Simulation summary

At the r2SCAN meta-GGA level, an In atom (neighbours O at 2.10, 2.15, 2.15, 2.18 and 2.19 Å; nearest metal Zn at 2.92 Å; 4.38 Å from the defect) at an O vacancy (charge +1; the missing O was bonded to 3 In; nearest metals In at 1.8 Å, In at 2.0 Å, In at 2.2 Å, Zn at 3.2 Å and Zn at 3.4 Å) in low-density amorphous structure of InGaZnO4 at 4.75 grams per cubic centimetre (remark: not checked against measurements; a learned potential made the glass; this method's Ga and In couplings were 30 to 70% too small in two measured radicals; the isotropic part lacks core polarization; this form is never the stable one in HSE06) shows an isotropic ¹¹⁵In HFCC of 118 MHz, a principal ¹¹⁵In hyperfine coupling constant of least magnitude of 117 MHz, a principal hyperfine parameter Aii of ¹¹⁵In (second largest in magnitude) of 117 MHz and a strongest principal hyperfine coupling to the indium-115 nucleus of 120 MHz.